{"formula": "cubic GdNi3B", "sg": "Pm-3m", "xc": "DFT (PBEsol)", "density [g/cm³]": 9.013, "mean distance to the nearest neighbour [Å]": 2.159, "lattice constant a [Å]": 3.988, "mean distance from the Ni site to its 2 nearest neighbours [Å]": 1.994}